Computed values

Within r2SCAN+D4, BiHg3Se4Cl (P6_3mc) is found to have a formation energy from the elements of -0.40 eV atom⁻¹. CsCuSe (Cmcm) was studied in GGA-PBE, where its formation energy from the elements equals -0.70 eV atom⁻¹. Within r2SCAN+rVV10, TlInP2Se6 (R-3) is found to have a formation energy from the elements of -0.33 eV atom⁻¹. LiCrTcO4 (Pmma) was studied in r2SCAN+U, where its formation energy from the elements equals -2.13 eV atom⁻¹.